[r2SCAN+rVV10] adsorbate-free Al(111), reaction SiCl4 → SiCl3* + Cl* (dissociative adsorption), A = 1.10 nm² per surface cell: transition-state interatomic distance of the Si–Cl bond broken in the reaction = 2.20 Å, lower bound on the imaginary vibrational wavenumber of the transition state = 171 cm-1
[r2SCAN+rVV10] vitreous SnO₂, reaction Sn-O + HCl → Sn-Cl + H-O of one molecule with one Sn-O bond, in the product state for one representative 2.22 Å Sn–O bond, attacked Sn initially coordinated by 7 O, leaving O by 3 Sn at 113° and 139° to that bond (remark: a learned potential made the glass; other bonds change too; the molecule falls apart with no barrier; the attacked bond doesn't fully break): Bader charge on the attacked Sn atom = 2.58 e, q_Bader(leaving O) = -1.30 e, q_Bader(Cl of the molecule) = -0.65 e, net Bader charge on the transferring H = 0.62 e
[DFT-HSE06] 4H-silicon carbide (space group P6₃mc), vacancy on the C sublattice paired with a substitutional S impurity at the C site, 4H polytype, charge +1, spin 1/2, on the hexagonal site of C and the quasi-cubic site of C, about Cs symmetry, nucleus: Si with 4 C at 1.88 to 1.91 Å, 3.1 Å from the atom with the most spin, mean of 2 alike (remark: the isotropic part lacks core polarization): smallest-magnitude principal value of the ²⁹Si hyperfine tensor = -8.52 MHz, intermediate-magnitude principal value of the ²⁹Si hyperfine tensor = -8.59 MHz, ²⁹Si principal hyperfine coupling constant of largest magnitude = -11.2 MHz
[ωB97X-D3(BJ)] gaseous PdF(acac)⁺, doublet, cation of: (acetylacetonato)fluoropalladium: zero-point vibrational energy = 3.105 eV
[RPBE on rescaled r2SCAN geometries] cobalt monosilicide (space group P2₁3), B hopping between interstitial positions (remark: not checked against measurements): activation barrier for 3D migration neglecting zero-point vibrational energy = 1.42 eV, activation energy for three-dimensional migration including r2SCAN zero-point energy = 1.38 eV
[ωB97X-D3(BJ)] product complex of the gas-phase ligand exchange MoOCl4 + Al(N(CH3)2)3 → MoO(N(CH3)2)Cl3 + Al(N(CH3)2)2Cl, spin-zero state: S − S(separated reactants) at 298 K and 1 bar = -193.1 J/(mol K), Hirshfeld charge of the first reactant fragment = 0.19 e
[r2SCAN+rVV10] monoclinic (P21/c) Hf0.5Zr0.5O2 with Ti on 12.5% of the cation sites, clamped to the polar phase's (111) plane at +2% biaxial strain, in its own lowest orientation, one quasi-random Hf14Zr14Ti4O64 cell: volume/cation = 32.93 Å3, average in-plane normal stress, (σ_1 + σ_2)/2, tension positive = -1.9 GPa
[BEEF-vdW on rescaled rev-vdW-DF2 geometries] interstitial H atom beneath the Ru(101̄0) surface, H adlayer at 14.4 at./nm² (10 at./cell), most weakly held atom buried at its energetically preferred site 2.15–4.3 Å down, rest of the layer still on the surface (remark: the same calculation in rev-vdW-DF2 missed its lab check on pure metals): ΔE vs. H(ads) = 0.66 eV
[DFT-r2SCAN] Pd2Si (space group P-62m), Ag migration by the interstitial mechanism: Q_Bader(Ag), lowest-energy state = -0.05 e, m_Ag, lowest-energy state = 0 Bohr magnetons, defect relaxation volume in the ground state = 20.1 Å3, d_min(Ag-Si) in the lowest-energy configuration = 2.55 Å, d_min(Ag-Pd) in the lowest-energy configuration = 2.61 Å
[HSE06 ΔSCF] amorphous ZrO₂ film on amorphous Al₂O₃, Al atom (bonded to 4 O at 1.74 to 1.83 Å; 2.9 Å from the defect's centre; 1.7 Å into the amorphous Al2O3 from the interface) at an O vacancy (charge +2; 0.9 Å into the amorphous Al2O3 from the interface) in a stack (remark: atoms' shifts narrowly missed their lab check; one small model of the interface; includes a wider rearrangement of the stack; atoms move off their sites; the frozen core made Al's shifts 12% off in test molecules): ΔBE(Al 2p) vs. the interior mean of defect-free amorphous Al₂O₃ = 0.61 eV
[DFT-r2SCAN] platinum dialuminide (space group Fm3̄m), fluorite phase, (001)[100] shear deformation with the remaining strain components free to relax (remark: past the first instability in r2SCAN): normal strain ε_n across the shear plane at γ = 8.8% = -1.1 %
[ωB97M-V/SMD//B3LYP-D4] aqueous Si–N bond cleavage by F⁻ at a Si(OH)-NH corner site of the Si₄(NH)₆ cage model of silicon nitride (other corners H-terminated), 3 additional explicit water molecules, 1 M etchant, associative mechanism (remark: this method missed its lab check; ωB97M-V's Si-N barriers are far below those from measured etch rates): gas-phase ΔE_el part of the activation Gibbs energy at 25 °C = -88.3 kJ mol⁻¹, ΔΔG‡_solv (continuum model, 25 °C) = 66.7 kJ mol⁻¹, zero-point correction to the Gibbs free energy barrier at 25 °C = 10.3 kJ mol⁻¹